Calculated properties

| Formula | System | Theory | Remark | Result |
|---|---|---|---|---|
| HF pathway for Si–N cleavage of the SiO_xN_y model cluster Si(OSiH3)2(OH)-NHSiH3 in water | explicit solvation by 3 further H2O, 1 mol dm⁻³ etchant, by an associative mechanism | ωB97M-V/SMD//B3LYP-D4 | this method missed its lab check; ωB97M-V's Si-N barriers are far below those from measured etch rates | gas-phase electronic term ΔE‡_gas of the Gibbs energy of activation at 25 °C -12.8 kJ mol⁻¹; continuum solvation contribution to ΔG‡ at 25 °C 1.8 kJ mol⁻¹; ΔZPVE term in ΔG‡ (25 °C) 7.4 kJ mol⁻¹; thermal enthalpy contribution to the Gibbs free energy of activation at 25 °C -3.2 kJ mol⁻¹; activation entropy term −TΔS‡ at 25 °C 60.8 kJ mol⁻¹ |
| SiBr3I adsorbed on Si-terminated hexagonal MoSi2(10-11) | - | detailed balance with unit sticking on r2SCAN+rVV10//rev-vdW-DF2 | the same calculation in rev-vdW-DF2 missed its lab check on binding energies | log10 k_des(200 °C) in s⁻¹ 11.4; log10 k_des(300 °C) in s⁻¹ 12.3; log10 k_des(400 °C) in s⁻¹ 13.0 |
| intermediate structure of antiparallel bilayer SnS2 halfway between its AbC-AcB and AbC-BaC states | biaxially strained by -2%, stacking written from the bottom layer up, anion sites capitalized | HSE06-D3(BJ) on r2SCAN+rVV10 geometries | not checked against measurements; sensitive to the layer spacing, which this method didn't relax | E − E(AbC AcB) 21.47 meV per unit cell |
| gaseous GeH(CF3) | name: hydrido(trifluoromethyl)germanium | ωB97M-V//ωB97X-D3(BJ) | not checked against measurements | VIE 9.99 eV; AIE 9.43 eV; vertical EA 1.54 eV; electron affinity E(optimized neutral) − E(optimized anion) 1.67 eV; negative-ion vertical detachment energy 1.74 eV |